{"formula": "AlLaN2", "sg": "I-42d, tetragonal", "xc": "DFT-r2SCAN", "volume [Å³ per atom]": 14.1}
{"formula": "PbZn8Ni10Te2", "sg": "I4/mmm, tetragonal", "xc": "DFT-r2SCAN", "theoretical density [g/cm^3]": 8.83, "cohesive energy per atom [eV per atom]": 3.33, "DOS at EF [per eV per atom]": 0.369}